Formula & Space group & Case & Functional & Remark & Result \\
\hline
substitutional Cr on the Al site at the 180° domain wall lying in the (10-10) plane of wurtzite AlN & - & the zigzag inversion boundary IDB*, charge 0, one defect per 93 Å² of wall & r2SCAN+rVV10 & not checked against measurements & domain-wall binding energy of the defect (positive = bound) 0.236 eV; unsigned energy difference of the defect between the two domains 0.000 eV \\
interstitial O in a-InGaZnO$_{4}$ cooled at a rate of 270 K ps⁻¹ & - & at a site where it rests at charge 0 as a peroxide ion, with O bonded to Zn at 2.00 Å, In at 2.07 Å, Ga at 2.30 Å, and O bonded to Ga at 1.95 Å, In at 2.31 Å, In at 2.56 Å & HSE06 & a learned potential made the glass; not checked against measurements, and a related check on crystals missed; a single hole may be bound too weakly; one site in one model; includes a lasting rearrangement of the glass & (−1/−2) thermodynamic transition level below the conduction band edge 1.31 eV; (−1/−2) thermodynamic transition level above the valence band edge 1.29 eV \\
SiO$_{2}$ on polar-face GaN & - & Si atom (bonded to 4 O at 1.61 to 1.63 Å; 5.1 Å into the amorphous SiO2 from the interface at the N face (000-1) of GaN) in a stack & HSE06 & one small model of the interface & ground-state intrinsic atomic orbital (IAO) charge on the silicon atom 1.83 e \\
bare RuAl(110) & - & Cl atom (bonded to Sn, and to Ru of the surface; Cl-Sn 2.73 Å, Cl-surface Ru 2.48 Å) of intact adsorbed SnCl4, coverage 1.00 per nm² & PBEsol ΔSCF on r2SCAN+rVV10 geometries & not checked against measurements; partly dissociated, with a bond stretched by over 18%; at best metastable, as a reacted form is lower & ΔBE(Cl 2p3/2) vs. Cl bonded to Sn in SnCl$_{4}$(g) (adsorbate-free surface work function Φ added) -3.45 eV \\
bare (100) face of TiN vs. amorphous SiO$_{2}$ with 4.1 OH per nm² & - & initial uptake of bis(ethylbenzene)molybdenum with no inhibitor, precursor at 10 Pa & transition-state theory on r2SCAN+rVV10 (no better than guessing on published processes) & this method missed its lab check on sticking probabilities; first steps on ideal surfaces, not a film's selectivity; one patch of a glass that a learned potential made; the limits are for a further step that takes 1 s or no time; the slab has a lower form; this approach missed its lab check on selectivity; uptake on SiO2 is rough; uptake on TiN(100) may be too high & lower bound on log10 of the TiN(100):SiO$_{2}$ uptake-rate ratio at 150 °C 1.9; lower bound on log10 of the TiN(100):SiO$_{2}$ uptake-rate ratio at 250 °C 1.5; lower bound on log10 of the TiN(100):SiO$_{2}$ uptake-rate ratio at 350 °C 1.3; upper limit of log10 of the uptake rate on TiN(100) over that on SiO$_{2}$ at 150 °C 7.4; upper limit of log10 of the uptake rate on TiN(100) over that on SiO$_{2}$ at 250 °C 5.4; upper limit of log10 of the uptake rate on TiN(100) over that on SiO$_{2}$ at 350 °C 6.7 \\
amorphous Ta$_{2}$O$_{5}$ with 4.7 OH/nm² & - & reaction [C4H9S]* + Ru(EtCp)2 → EtCp* + [C4H9S]Ru(EtCp) (Ru(EtCp)2 = bis(ethylcyclopentadienyl)ruthenium) at a full inhibitor layer of butanethiol (bound by BuSH + OH* → C4H9S* + H2O; 3.1 per nm²), less one molecule per cell,, 1.27 nm² cell, gas at 10 Pa & transition-state theory on r2SCAN+rVV10 & not checked against measurements; from a constrained structure, not a true saddle; one patch of a glass that a learned potential made; the products lie above the transition state; the slab has a lower form; with estimated vibrations & log₁₀ of the net reaction rate per surface site (s⁻¹) at 150 °C, side reactions ignored -16.1; log₁₀ of the net reaction rate per surface site (s⁻¹) at 250 °C, side reactions ignored -12.7; log₁₀ of the net reaction rate per surface site (s⁻¹) at 350 °C, side reactions ignored -11.0 \\
clean Si(100)-p(2×2) surface with asymmetric dimers & - & N atom (bonded to 2 C and Ti; one of 2 alike) of intact adsorbed Ti(NMe2)4, coverage 0.85 per nm² & r2SCAN on r2SCAN+rVV10 geometries & partly dissociated, with a bond stretched by over 18% & atoms-in-molecules (AIM) charge on N in the ground state -1.18 e; net Bader charge of the core-ionized nitrogen atom, core-hole charge included -1.17 e; extra electrons in the adsorbate's Bader volumes with the core hole relative to the ground state (overestimate of charge transfer) 0.42 \\
dissociative electron ionisation of an isolated GeHFCl molecule giving neutral GeFCl, H⁺ and 2 outgoing electrons & - & - & PBE0-D3(BJ)//ωB97X-D3(BJ) & not checked against measurements & thermochemical onset at 0 K 14.81 eV \\
amorphous In-Ga-Zn oxide (In:Ga:Zn = 2:1:3) & - & Ga atom (bonded to 4 O; to 5 O without the defect; 2.38 Å from the defect) at an O vacancy (charge 0; the missing O was bonded to 2 In, 1 Ga and 1 Zn; nearest metals In at 1.9 Å, In at 2.2 Å, Ga at 2.4 Å, Zn at 3.0 Å and Zn at 3.4 Å) & r2SCAN & not checked against measurements; a learned potential made the glass; includes a lasting rearrangement of the glass; with the core hole its sign may differ & Ga 1s binding energy shift without final-state effects, relative to the Ga average in the defect-free film 0.01 eV; initial-state Ga 1s core-level binding energy shift relative to the same atom in the defect-free structure 0.17 eV \\
monoclinic zirconia & - & Li dopant on a Zr site, net spin 1 μB at charge 0 and 0 μB at charge -1 & r2SCAN & such barriers missed their lab check, and real ones can be far lower & classical electron-capture energy barrier from the crossing of the configuration-coordinate curves, initial charge 0 0.85 eV \\
a-Ga-Zn-O (Ga:Zn = 1:5) containing an H_i defect & - & charge -1, with H bonded to Zn at 1.67 Å, Zn at 1.74 Å, Zn at 2.22 Å, and 2.41 Å from the nearest O & r2SCAN & a learned potential made the glass; this method's wavenumbers just missed their lab check & frequency of the highest harmonic H mode 1468 cm^-1; H Bader charge -0.44 e \\
aqueous-phase ligand substitution step [Cu(H$_{2}$O)$_{6}$]²⁺ + CH$_{4}$N$_{2}$S ⇄ [Cu(CH$_{4}$N$_{2}$S)(H$_{2}$O)$_{5}$]²⁺ + H$_{2}$O & - & ligand, in any protonation state: thiourea & ωB97M-V/SMD//B3LYP-D4 with 12 explicit outer waters & this method missed its lab check; the method's mean absolute error on like measurements is 1.8 log units; a structure keeps a stray imaginary mode & base-10 logarithm of the binding constant K at 25 °C 3.0; standard reaction Gibbs energy at 25 °C -17.0 kJ/mol \\
La–Gd co-doped polar o-phase Hf$_{0.5}$Zr$_{0.5}$O$_{2}$ (Pca2_1) with La on 3.12% and Gd on 3.12% of cation sites, compensated by vacancies on 1.56% of O sites & - & stress-free, one quasi-random Hf15Zr15LaGdO63 cell, single domain, axis 1 the long one and 3 along the polarization as counted from fluorite & r2SCAN+rVV10 & not checked against measurements & piezoelectric coefficient d$_{33}$ -2.9 pm/V; piezoelectric coefficient d$_{31}$ -1.8 pm/V; piezoelectric coefficient d$_{32}$ -3.2 pm/V; piezoelectric coefficient d$_{15}$ -2.5 pm/V; piezoelectric coefficient d$_{24}$ 7.3 pm/V; d$_{33,f}$ with in-plane substrate clamping, along c -4.49 pm/V \\
gaseous WO2 & - & - & ωB97M(2)//PBE0-D3(BJ) & - & E(triplet) − E(singlet) 24.9 kJ/mol \\
an isolated pair of neutral Xe and Pb atoms & - & lowest electronic state found, the interaction energy over the bare nuclei's repulsion & scalar-relativistic r2SCAN & not checked against measurements & interatomic screening function at 0.4 Å separation 0.0586; interatomic screening function at 0.45 Å separation 0.0464; interatomic screening function at 0.5 Å separation 0.0375; interatomic screening function at 0.6 Å separation 0.0253; interatomic screening function at 0.7 Å separation 0.0173; interatomic screening function at 0.8 Å separation 0.0122 \\
SiClI$_{2}$ + Cl channel of gas-phase SiCl$_{2}$I$_{2}$ dissociation & - & - & r2SCAN-D4//ωB97X-D3(BJ) & not checked against measurements & 0 K bond dissociation energy 4.27 eV \\
reaction IrF$_{6}$(g) + 8 Al(CH$_{3}$)$_{2}$Cl(g) → IrAl(s) + 4 Al(CH$_{3}$)Cl$_{2}$(g) + 3 Al(CH$_{3}$)F$_{2}$(g) + 9 CH$_{3}$(g) & - & - & CCSD(T) with measured sublimation enthalpies and rev-vdW-DF2's formation energy of the solid & - & enthalpy change of the reaction at 298 K -2.31 eV \\
O$_{2}$ on Rh(111) in the presence of preadsorbed acac (1.9 ligands/nm²) & - & 1.57 nm² cell, acac: acetylacetonate & rev-vdW-DF2 & this method missed its lab check on clean surfaces & adsorption energy ΔE$_{ads}$ (exothermic negative) -1.80 eV \\
interstitial O at the asymmetric 86° grain boundary (8 -9 1 5)/(4 -3 -1 -15) in hcp Ru & - & site ranked 42 of 143 from the most stable by a learned potential, 0.97 solute atoms per nm² & PBEsol + Landauer transport & the same calculation in r2SCAN missed its lab check on pure metals' clean boundaries & solute-induced increase in specific grain boundary resistance 0.029 fΩ m²; resistance–area product (RA) 0.845 fΩ m²; mean reflection coefficient for electrons arriving from the (8 -9 1 5) grain 55.1 %; mean reflection coefficient for electrons arriving from the (4 -3 -1 -15) grain 60.9 %; area-normalized Landauer conductance 0.6861 ×10¹⁵ S/m² \\
amorphous SiO$_{2}$ with 4.1 OH/nm² & - & CF3COOH adsorbed, 1.45 nm² cell, gas at 10 Pa & transition-state theory on r2SCAN+rVV10 & not checked against measurements; one patch of a glass that a learned potential made; the slab has a lower form & common logarithm of the fraction of sites occupied by the intact molecule at equilibrium at 250 °C, disregarding reactions -4.5 \\
thermal-mode ALD Mo on Mo(321) (precursor: MoCl$_{4}$, co-reactant: Al(CH$_{3}$)$_{3}$) & - & doses: 10 Pa for 2 s then 100 Pa for 10 s, with 5 s purges & a mean-field microkinetic model on RPBE//rev-vdW-DF2 (worse than guessing on published processes) & this model missed its lab check; every site acts as a step edge in the model; saturation is unsure, as dense layers rebuild the surface; no growth of Mo, with solid C favoured; that may be false, as this functional puts deposition too far uphill; not yet steady & net growth per cycle (GPC) of Mo at 300 °C 0.019 atoms/nm² \\
(0001) surface of wurtzite CoO bearing 5.7 bridging OH groups per square nanometre, representing cobalt native oxide & - & reaction O-H* + Ru(EtCp)2 → O-Ru(EtCp)* + EtCpH (Ru(EtCp)2 = bis(ethylcyclopentadienyl)ruthenium) at a full inhibitor layer of acetylacetone (enol) (bound by Hacac + OH* → C5H7O2* + H2O; 2.8 per nm²), 1.40 nm² cell & r2SCAN+rVV10 & not checked against measurements; a higher saddle may lie on the way; an unconfirmed saddle; other bonds change too & saddle-point energy relative to the isolated reactants 3.49 eV; E$_{TS}$ − E$_{IS}$, with the adsorbed state as initial state (IS) 4.29 eV; transition-state energy difference between the inhibited and uninhibited surfaces (inhibited − uninhibited, each at its best site) 2.65 eV \\
H-passivated Si(001)-2×1, except at the reaction site, with a single subsurface C atom just below that site & - & reaction Ge2H6(g) → GeH3* + GeH3* (dissociative adsorption) at the two atoms of one dimer (bare Si and bare Si), 2.36 nm² cell & r2SCAN+rVV10 & - & R_Ge–Si (product, shorter of two bonds formed) 2.37 angstrom; bond length d_Ge–Si in the reaction product (longer of two new bonds) 2.39 angstrom \\
free-standing HfO$_{2}$ slab (parent phase: polar orthorhombic Pca21, orientation: (110), cation layers: 8) & - & polar axis c, with 1 HCl taken up on each face per 36 Å² cell & r2SCAN+rVV10 & not checked against measurements & layer-averaged bond length for cation layer 1 (layer 1 outermost, both faces averaged) 2.126 angstrom; layer-averaged bond length for cation layer 2 (layer 1 outermost, both faces averaged) 2.125 angstrom; layer-averaged bond length for cation layer 3 (layer 1 outermost, both faces averaged) 2.126 angstrom; layer-averaged bond length for cation layer 4 (layer 1 outermost, both faces averaged) 2.130 angstrom \\
amorphous mixed oxide of indium, gallium and zinc in the atomic proportions 3:2:1 & - & O atom (bonded to 2 In and 1 Zn at 2.01 to 2.10 Å), defect-free, quenched sample 2 & LAK on r2SCAN geometries & such values missed their lab check; a learned potential made the glass & C_Q(¹⁷O) 3.80 MHz \\
amorphous Al$_{2}$O$_{3}$ with 7.2 OH/nm² & - & reaction O-[C3H7Cl2Si]* + MoCl5 → O-MoCl4* + [C3H7Cl2Si]Cl at a full inhibitor layer of trichloro(propyl)silane (bound by Si(nPr)Cl3 + H* → SiC3H7Cl2* + HCl; 2.7 per nm²), less one molecule per cell,, 1.11 nm² cell, gas at 10 Pa & transition-state theory on optB88-vdW//r2SCAN+rVV10 & not checked against measurements; an unconfirmed saddle; one patch of a glass that a learned potential made; the slab has a lower form; with estimated vibrations & common logarithm of the forward reaction rate coefficient (per second, from the adsorbed state) at 400 °C 1.0 \\
amorphous Si$_{3}$N$_{4}$ with 4.3 NH$_{2}$ and 4.3 NH per 100 Å² of surface & - & reaction [C5H7O2]* + WCl5 → Cl* + [C5H7O2]WCl4 at a full inhibitor layer of acetylacetone (enol) (bound by Hacac + NH2* → C5H7O2* + NH3; 3.4 per nm²), less one molecule per cell,, 1.16 nm² cell & rev-vdW-DF2//r2SCAN+rVV10 & not checked against measurements; its edge-sharing tetrahedra may be unusually reactive; one patch of a glass that a learned potential made; the slab has a lower form & saddle-point energy relative to the isolated reactants 1.80 eV; E$_{TS}$ − E$_{IS}$, with the adsorbed state as initial state (IS) 3.43 eV; ΔE$_{rxn}$ (separated reactants → adsorbed products) -0.16 eV; reaction energy from the separated reactants to the separated products -0.99 eV \\
tetragonal (P42/nmc) HfO2 with Ce on 12.5% of the cation sites, with the dopants filling adjacent cation planes in turn, normal to the polar phase's b axis & - & stress-free, Hf28Ce4O64 cell & PBEsol & - & shortest pseudocubic lattice parameter 5.092 angstrom; intermediate edge length of the pseudocubic cell 5.099 angstrom; pseudocubic long-axis length 5.195 angstrom \\
ScAl$_{7}$N$_{8}$ & Cm & Ti at an interstitial site, an ordered alloy & G₀W₀@r2SCAN + r2SCAN relaxation energies & a lower state may be missing; less sure for a partly filled d or f shell; a charge may not be stable; the host's gap may be too narrow; not converged with the cell's size; not checked against measurements & (−1/−3) thermodynamic transition level above the valence band edge 5.59 eV \\
O_3≡Si• defect near the interface of SiO$_{2}$ on the polar faces of 4H-SiC & - & 4.6 Å into the amorphous SiO2 from interface 1, the Si face, (0001), of 4H-SiC against SiO2, total charge 0, reaction: Si-H + HCl → Si-Cl + H2 & r2SCAN + harmonic transition-state theory & one path at one site in one model; the products have a lower arrangement; only H's modes are counted; no tunnelling; not checked against measurements & reverse H/D kinetic isotope effect at 125 °C 1.7; reverse H/D kinetic isotope effect at 400 °C 1.8 \\
single W atom on free-standing monolayer 1H-MoSe$_{2}$ with a single Mo vacancy & - & - & RPBE on r2SCAN+rVV10 geometries & the same calculation in r2SCAN+rVV10 missed its lab check & E$_{b}$ at the lowest-energy site, relative to the free atom (positive = bound) 13.03 eV; energy at the global minimum site vs. adatom on the pristine sheet -12.06 eV \\
macedonite (lead titanate) & - & Sn dopant on a Pb site, with the pure elements as reservoirs & r2SCAN with HSE06 band edges & not checked against measurements & ΔH$_{f}$ (E$_{F}$ = E$_{VBM}$ + E$_{g}$/2) 0.34 eV; lowest-formation-energy charge state at midgap 0.00 e \\